Relaxed structures from a DFT study of Ni on Ga's site at the Ga core of the 30° Shockley partial in GaAs (F-43m)

They can include metastable forms and reference structures, such as a clean host or a free molecule. Learned potentials proposed many of the starting structures, and made any amorphous part.

The defect in the perfect supercell (As288Ga287Ni, net moment 3 μB), relaxed in r2SCAN:
576
Lattice="20.8284 -19.6372 0 20.8284 19.6372 0 0 0 16.0337" pbc="T T T"
As 20.828 -17.183 0
Ga 23.143 -16.364 0
As 16.2 -13.911 0
As 23.144 -13.909 0
Ga 18.515 -13.092 0
Ga 25.459 -13.091 0
As 11.572 -10.638 0
As 18.515 -10.637 0
As 25.46 -10.636 -0.001
Ga 13.886 -9.819 0
Ga 20.83 -9.818 0
Ga 27.775 -9.817 -0.002
As 13.886 -7.364 0
As 20.831 -7.364 0
Ga 9.257 -6.546 0
Ga 16.201 -6.545 0
Ga 23.146 -6.545 0
As 9.257 -4.091 0
As 16.2 -4.091 0
As 23.144 -4.091 0
Ga 4.628 -3.273 0
Ga 11.571 -3.272 0
Ga 18.515 -3.272 0
Ga 25.459 -3.274 -0.001
As 4.628 -0.818 0
As 11.571 -0.818 0
As 18.514 -0.817 0
As 25.458 -0.819 0
As 39.341 -0.821 0
Ga -0.002 -0.001 0
Ga 6.943 0.001 0
Ga 13.885 0.001 0
Ga 20.829 0.001 0
Ga 27.773 -0.002 -0.001
Ga 34.714 -0.004 -0.002
As 6.943 2.456 0
As 13.885 2.456 0
As 20.828 2.455 0
As 27.772 2.453 0
As 34.714 2.452 -0.001
Ga 9.258 3.275 0
Ga 16.199 3.276 0
Ga 23.143 3.273 0
Ga 30.086 3.27 0
Ga 37.028 3.27 0
As 9.259 5.73 0
As 16.199 5.731 -0.001
As 23.142 5.728 0
As 30.086 5.725 0
Ga 18.513 6.548 0
Ga 25.457 6.545 0
Ga 32.4 6.544 0
Ga 11.572 6.552 -0.001
As 18.512 9.002 -0.001
As 25.456 9 0
Ga 20.826 9.819 0
Ga 27.771 9.817 0
As 20.825 12.273 -0.001
As 27.77 12.272 0
Ga 23.14 13.091 0
As 23.141 15.546 0
Ga 18.509 16.361 -0.001
Ga 19.671 -16.365 2.004
As 19.672 -13.91 2.004
As 26.615 -13.909 2.004
Ga 15.043 -13.093 2.004
Ga 21.987 -13.091 2.004
As 15.043 -10.638 2.004
As 21.988 -10.636 2.004
As 28.931 -10.636 2.003
Ga 10.414 -9.819 2.004
Ga 17.358 -9.819 2.004
Ga 24.303 -9.818 2.004
As 10.414 -7.365 2.004
As 17.358 -7.364 2.004
As 24.307 -7.364 2.002
As 31.247 -7.362 1.999
Ga 33.565 -6.552 1.975
Ga 12.729 -6.546 2.004
Ga 19.673 -6.545 2.004
Ga 26.625 -6.545 2.001
As 5.785 -4.092 2.004
As 12.728 -4.091 2.004
As 19.672 -4.09 2.004
As 26.618 -4.092 2.003
As 33.556 -4.096 1.999
Ga 8.099 -3.273 2.004
Ga 15.043 -3.272 2.004
Ga 21.987 -3.272 2.004
Ga 28.934 -3.276 2.001
Ga 35.869 -3.277 2.001
As 1.156 -0.819 2.004
As 8.1 -0.818 2.004
As 15.043 -0.817 2.004
As 21.986 -0.818 2.004
As 28.93 -0.821 2.003
As 35.871 -0.821 2.003
Ga 3.47 0 2.004
Ga 10.414 0.001 2.004
Ga 17.357 0.002 2.004
Ga 24.301 0 2.004
Ga 31.246 -0.01 2.001
Ga 38.184 -0.001 2.004
As 31.245 2.448 2.002
As 3.471 2.454 2.004
As 10.414 2.456 2.004
As 17.356 2.457 2.004
As 24.3 2.454 2.004
As 38.186 2.454 2.004
Ga 5.785 3.273 2.004
Ga 12.728 3.276 2.003
Ga 19.671 3.274 2.004
Ga 26.615 3.272 2.004
Ga 33.558 3.27 2.004
As 12.727 5.731 2.003
As 19.67 5.729 2.004
As 26.614 5.727 2.004
As 33.557 5.725 2.004
Ga 8.1 6.548 2.004
Ga 21.985 6.546 2.004
Ga 28.929 6.544 2.004
Ga 15.039 6.554 1.999
As 15.038 9.012 1.998
As 21.984 9.001 2.004
As 28.928 8.999 2.004
Ga 10.417 9.822 2.001
Ga 17.353 9.821 2.002
Ga 24.299 9.818 2.004
As 17.344 12.274 1.998
As 24.297 12.273 2.004
Ga 19.662 13.092 1.999
Ga 26.612 13.091 2.004
As 19.668 15.546 2.003
Ga 21.983 16.364 2.003
As 20.828 -17.183 4.008
Ga 23.142 -16.364 4.008
As 16.201 -13.91 4.008
As 23.143 -13.91 4.008
Ga 18.515 -13.091 4.008
Ga 25.458 -13.091 4.008
As 11.572 -10.638 4.008
As 18.516 -10.637 4.008
As 25.459 -10.637 4.008
Ga 13.886 -9.819 4.008
Ga 20.83 -9.818 4.008
Ga 27.774 -9.819 4.007
As 13.887 -7.364 4.009
As 20.832 -7.363 4.008
As 27.775 -7.365 4.008
Ga 9.256 -6.546 4.009
Ga 16.201 -6.545 4.009
Ga 23.148 -6.545 4.007
Ga 30.09 -6.547 4.005
As 9.256 -4.091 4.008
As 16.2 -4.09 4.009
As 23.145 -4.091 4.008
As 30.088 -4.093 4.007
As 37.027 -4.091 4.007
Ga 4.627 -3.273 4.008
Ga 11.571 -3.272 4.008
Ga 18.515 -3.272 4.009
Ga 25.46 -3.274 4.007
Ga 32.402 -3.277 4.005
As 4.628 -0.819 4.008
As 11.571 -0.817 4.008
As 18.514 -0.816 4.009
As 25.459 -0.819 4.008
As 32.402 -0.822 4.008
As 39.342 -0.819 4.008
Ga -0.001 -0.001 4.008
Ga 6.942 0 4.008
Ga 13.885 0.002 4.008
Ga 20.829 0.001 4.008
Ga 27.773 -0.002 4.007
Ga 34.715 -0.002 4.007
As 6.943 2.455 4.008
As 13.885 2.457 4.008
As 20.828 2.455 4.009
As 27.773 2.452 4.008
As 34.715 2.453 4.008
Ga 9.257 3.274 4.008
Ga 16.198 3.277 4.007
Ga 23.143 3.273 4.009
Ga 30.088 3.268 4.007
Ga 37.029 3.272 4.008
As 9.257 5.728 4.008
As 16.197 5.734 4.006
As 23.142 5.728 4.009
As 30.087 5.724 4.008
Ga 11.571 6.548 4.008
Ga 18.512 6.548 4.008
Ga 25.457 6.545 4.009
Ga 32.401 6.544 4.008
As 11.571 9.002 4.007
As 18.511 9.002 4.008
As 25.456 9 4.009
Ga 13.885 9.822 4.007
Ga 20.826 9.82 4.008
Ga 27.771 9.817 4.009
As 13.883 12.275 4.001
As 20.821 12.274 4.006
As 27.77 12.272 4.009
Ga 16.196 13.091 4.007
Ga 23.137 13.092 4.007
As 23.14 15.546 4.008
Ga 18.512 16.363 4.008
Ga 19.671 -16.365 6.013
As 19.672 -13.91 6.013
As 26.614 -13.91 6.013
Ga 15.044 -13.092 6.013
Ga 21.986 -13.091 6.013
As 15.044 -10.637 6.013
As 21.987 -10.637 6.013
As 28.929 -10.636 6.013
Ga 10.414 -9.82 6.013
Ga 17.358 -9.818 6.013
Ga 24.302 -9.819 6.013
As 10.414 -7.365 6.013
As 17.36 -7.364 6.013
As 24.304 -7.364 6.013
As 31.243 -7.365 6.012
Ga 12.729 -6.546 6.013
Ga 19.675 -6.545 6.013
Ga 26.618 -6.546 6.012
Ga 33.555 -6.545 6.013
As 5.784 -4.092 6.013
As 12.728 -4.091 6.013
As 19.673 -4.09 6.013
As 26.617 -4.092 6.012
As 33.558 -4.092 6.012
Ga 8.099 -3.273 6.013
Ga 15.043 -3.272 6.013
Ga 21.988 -3.273 6.013
Ga 28.931 -3.275 6.012
Ga 35.872 -3.275 6.013
As 1.156 -0.819 6.013
As 8.099 -0.818 6.013
As 15.042 -0.817 6.013
As 21.987 -0.818 6.013
As 28.93 -0.82 6.013
As 35.871 -0.82 6.013
Ga 3.47 0 6.013
Ga 10.413 0.001 6.013
Ga 17.356 0.004 6.013
Ga 24.302 -0.001 6.012
Ga 31.245 -0.004 6.013
Ga 38.185 -0.001 6.013
As 3.471 2.454 6.013
As 10.414 2.455 6.013
As 17.355 2.46 6.013
As 24.301 2.454 6.013
As 31.245 2.452 6.013
As 38.186 2.454 6.013
Ga 5.785 3.273 6.013
Ga 12.727 3.275 6.013
Ga 19.67 3.275 6.013
Ga 26.616 3.271 6.013
Ga 33.558 3.272 6.013
As 12.727 5.729 6.013
As 19.669 5.729 6.013
As 26.615 5.726 6.013
As 33.558 5.726 6.013
Ga 8.1 6.547 6.013
Ga 15.041 6.549 6.013
Ga 21.984 6.547 6.013
Ga 28.93 6.542 6.013
As 15.041 9.003 6.013
As 21.983 9.001 6.013
As 28.929 8.998 6.013
Ga 10.416 9.818 6.013
Ga 17.355 9.82 6.013
Ga 24.298 9.819 6.013
As 17.354 12.274 6.013
As 24.294 12.273 6.013
Ga 19.668 13.092 6.013
Ga 26.61 13.091 6.013
As 19.669 15.546 6.013
Ga 21.983 16.364 6.013
As 20.828 -17.183 8.017
Ga 23.142 -16.364 8.017
As 16.201 -13.91 8.017
As 23.143 -13.91 8.017
Ga 18.515 -13.091 8.017
Ga 25.458 -13.091 8.017
As 11.572 -10.638 8.017
As 18.516 -10.637 8.017
As 25.459 -10.637 8.017
Ga 13.886 -9.819 8.017
Ga 20.83 -9.818 8.017
Ga 27.773 -9.819 8.018
As 13.887 -7.364 8.017
As 20.832 -7.363 8.018
As 27.775 -7.365 8.017
Ga 9.256 -6.546 8.017
Ga 16.201 -6.545 8.017
Ga 23.148 -6.545 8.018
Ga 30.09 -6.547 8.02
As 9.256 -4.091 8.017
As 16.2 -4.09 8.017
As 23.145 -4.091 8.017
As 30.088 -4.093 8.018
As 37.027 -4.091 8.018
Ga 4.627 -3.273 8.017
Ga 11.571 -3.272 8.017
Ga 18.515 -3.272 8.016
Ga 25.46 -3.274 8.017
Ga 32.402 -3.277 8.02
As 4.628 -0.819 8.017
As 11.571 -0.818 8.017
As 18.514 -0.816 8.016
As 25.459 -0.819 8.017
As 32.402 -0.822 8.017
As 39.342 -0.819 8.017
Ga -0.001 -0.001 8.017
Ga 6.942 0 8.017
Ga 13.885 0.002 8.017
Ga 20.829 0.001 8.017
Ga 27.773 -0.002 8.017
Ga 34.715 -0.002 8.018
As 6.943 2.455 8.017
As 13.885 2.457 8.017
As 20.828 2.455 8.017
As 27.773 2.452 8.017
As 34.715 2.453 8.017
Ga 9.257 3.274 8.017
Ga 16.198 3.278 8.018
Ga 23.143 3.273 8.016
Ga 30.088 3.268 8.018
Ga 37.029 3.272 8.017
As 9.257 5.728 8.017
As 16.197 5.734 8.02
As 23.142 5.728 8.016
As 30.087 5.724 8.018
Ga 11.571 6.548 8.017
Ga 18.512 6.548 8.018
Ga 25.457 6.545 8.016
Ga 32.401 6.544 8.017
As 11.571 9.002 8.018
As 18.511 9.002 8.018
As 25.456 9 8.017
Ga 13.885 9.822 8.019
Ga 20.826 9.819 8.018
Ga 27.771 9.817 8.016
As 13.883 12.275 8.025
As 20.821 12.274 8.02
As 27.77 12.272 8.016
Ga 16.196 13.091 8.019
Ga 23.137 13.092 8.018
As 23.14 15.546 8.017
Ga 18.512 16.363 8.017
Ga 19.671 -16.365 10.021
As 19.672 -13.91 10.021
As 26.615 -13.909 10.021
Ga 15.043 -13.093 10.021
Ga 21.987 -13.091 10.021
As 15.043 -10.638 10.021
As 21.988 -10.636 10.021
As 28.931 -10.636 10.022
Ga 10.414 -9.819 10.021
Ga 17.358 -9.819 10.021
Ga 24.303 -9.818 10.021
As 10.414 -7.365 10.021
As 17.358 -7.364 10.021
As 24.307 -7.364 10.023
As 31.247 -7.362 10.027
Ga 12.729 -6.546 10.021
Ga 19.673 -6.545 10.021
Ga 26.625 -6.545 10.024
As 5.785 -4.092 10.021
As 12.728 -4.091 10.021
As 19.672 -4.09 10.021
As 26.618 -4.092 10.022
As 33.556 -4.096 10.027
Ga 8.099 -3.273 10.021
Ga 15.043 -3.272 10.021
Ga 21.987 -3.273 10.021
Ga 28.933 -3.276 10.024
Ga 35.869 -3.277 10.025
As 1.156 -0.819 10.021
As 8.1 -0.818 10.021
As 15.043 -0.817 10.021
As 21.986 -0.818 10.021
As 28.93 -0.821 10.022
As 35.871 -0.821 10.022
Ga 3.47 0 10.021
Ga 10.414 0.001 10.021
Ga 17.357 0.002 10.021
Ga 24.301 0 10.021
Ga 31.246 -0.01 10.024
Ga 38.184 -0.001 10.021
As 31.245 2.448 10.023
As 3.471 2.454 10.021
As 10.414 2.456 10.021
As 17.356 2.457 10.021
As 24.3 2.454 10.021
As 38.186 2.454 10.021
Ga 5.785 3.273 10.021
Ga 12.728 3.275 10.022
Ga 19.671 3.274 10.021
Ga 26.615 3.272 10.021
Ga 33.558 3.27 10.021
As 12.727 5.731 10.022
As 19.671 5.729 10.021
As 26.614 5.727 10.021
As 33.557 5.725 10.021
Ga 8.1 6.548 10.021
Ga 21.985 6.546 10.021
Ga 28.929 6.544 10.021
Ga 15.039 6.554 10.026
As 15.038 9.012 10.028
As 21.984 9.001 10.021
As 28.928 8.999 10.021
Ga 10.417 9.822 10.024
Ga 17.353 9.821 10.023
Ga 24.299 9.818 10.021
As 17.344 12.274 10.028
As 24.297 12.273 10.021
Ga 19.662 13.092 10.026
Ga 26.612 13.091 10.021
As 19.668 15.546 10.022
Ga 21.983 16.364 10.022
Ga 33.565 -6.552 10.051
As 20.828 -17.183 12.025
Ga 23.143 -16.364 12.025
As 16.2 -13.911 12.025
As 23.144 -13.909 12.025
Ga 18.515 -13.092 12.025
Ga 25.459 -13.091 12.025
As 11.572 -10.638 12.025
As 18.515 -10.637 12.025
As 25.46 -10.636 12.026
Ga 13.886 -9.819 12.025
Ga 20.83 -9.819 12.025
Ga 27.775 -9.817 12.027
As 13.886 -7.364 12.025
As 20.831 -7.364 12.025
As 27.784 -7.364 12.031
Ga 30.109 -6.552 12.047
Ga 9.257 -6.546 12.025
Ga 16.201 -6.545 12.025
Ga 23.146 -6.545 12.025
As 9.257 -4.091 12.025
As 16.2 -4.091 12.025
As 23.144 -4.091 12.025
As 30.092 -4.096 12.028
As 37.023 -4.095 12.029
Ga 4.628 -3.273 12.025
Ga 11.571 -3.273 12.025
Ga 18.515 -3.272 12.025
Ga 25.459 -3.274 12.026
Ga 32.413 -3.293 12.046
As 4.628 -0.818 12.025
As 11.571 -0.818 12.025
As 18.514 -0.817 12.025
As 25.458 -0.819 12.025
As 32.404 -0.83 12.031
As 39.341 -0.821 12.025
Ga -0.002 -0.001 12.025
Ga 6.943 0.001 12.025
Ga 13.885 0.001 12.025
Ga 20.829 0.001 12.025
Ga 27.773 -0.002 12.026
Ga 34.714 -0.004 12.027
As 6.943 2.456 12.025
As 13.885 2.456 12.025
As 20.828 2.455 12.025
As 27.772 2.453 12.025
As 34.714 2.452 12.026
Ga 9.258 3.275 12.025
Ga 16.199 3.276 12.025
Ga 23.143 3.273 12.025
Ga 30.086 3.27 12.025
Ga 37.028 3.27 12.025
As 9.259 5.73 12.025
As 16.199 5.731 12.026
As 23.142 5.728 12.025
As 30.086 5.725 12.025
Ga 18.513 6.548 12.025
Ga 25.457 6.545 12.025
Ga 32.4 6.544 12.025
Ga 11.572 6.552 12.026
As 11.574 9.007 12.029
As 18.512 9.002 12.026
As 25.456 9 12.025
Ga 13.88 9.85 12.034
Ga 20.826 9.819 12.025
Ga 27.771 9.817 12.025
As 20.825 12.273 12.026
As 27.77 12.272 12.025
Ga 16.168 13.086 12.034
Ga 23.14 13.091 12.025
As 23.141 15.546 12.025
Ga 18.509 16.361 12.027
As 13.835 12.308 12.112
Ga 19.67 -16.368 14.03
As 19.671 -13.912 14.029
As 26.619 -13.905 14.029
Ga 15.043 -13.092 14.03
Ga 21.986 -13.092 14.03
As 15.043 -10.637 14.029
As 21.986 -10.637 14.029
As 28.938 -10.627 14.029
Ga 10.414 -9.819 14.03
Ga 17.358 -9.819 14.03
Ga 24.301 -9.819 14.03
Ga 31.253 -9.788 14.029
As 10.414 -7.365 14.029
As 17.358 -7.364 14.029
As 24.303 -7.364 14.029
As 31.342 -7.33 14.029
Ga 12.729 -6.546 14.03
Ga 19.673 -6.545 14.029
Ga 26.619 -6.547 14.03
Ni 33.556 -6.543 14.031
As 33.557 -4.193 14.029
As 5.785 -4.092 14.029
As 12.729 -4.091 14.029
As 19.672 -4.09 14.029
As 26.617 -4.092 14.029
Ga 8.1 -3.273 14.029
Ga 15.043 -3.272 14.03
Ga 21.987 -3.273 14.029
Ga 28.934 -3.277 14.029
Ga 35.846 -3.292 14.029
As 1.157 -0.818 14.029
As 8.1 -0.818 14.029
As 15.043 -0.817 14.029
As 21.986 -0.818 14.029
As 28.93 -0.821 14.029
As 35.865 -0.83 14.029
Ga 3.472 0.001 14.03
Ga 10.414 0.001 14.029
Ga 17.357 0.002 14.029
Ga 24.301 0 14.029
Ga 31.245 -0.005 14.03
Ga 38.181 -0.009 14.029
As 38.183 2.449 14.029
As 3.473 2.456 14.029
As 10.414 2.456 14.029
As 17.357 2.457 14.029
As 24.3 2.454 14.029
As 31.244 2.451 14.03
Ga 5.788 3.276 14.029
Ga 12.728 3.275 14.029
Ga 19.671 3.274 14.029
Ga 26.615 3.272 14.029
Ga 33.557 3.271 14.03
As 12.728 5.731 14.029
As 19.671 5.729 14.03
As 26.614 5.727 14.03
As 33.557 5.726 14.03
Ga 21.985 6.546 14.03
Ga 28.929 6.544 14.029
Ga 8.107 6.553 14.029
Ga 15.041 6.552 14.029
As 15.038 9.007 14.029
As 21.984 9.001 14.03
As 28.928 8.999 14.029
Ga 17.352 9.822 14.03
Ga 24.298 9.818 14.029
As 17.349 12.276 14.029
As 24.298 12.273 14.03
Ga 19.665 13.091 14.03
Ga 26.613 13.091 14.03
As 19.669 15.545 14.029
Ga 21.984 16.364 14.029
As 13.836 12.307 15.948
As 27.785 -7.364 16.028
Ga 30.11 -6.552 16.011
As 30.092 -4.096 16.031
As 37.023 -4.095 16.03
Ga 32.413 -3.293 16.012
As 32.404 -0.83 16.028
As 11.574 9.007 16.03
Ga 13.88 9.849 16.025
Ga 16.168 13.086 16.025
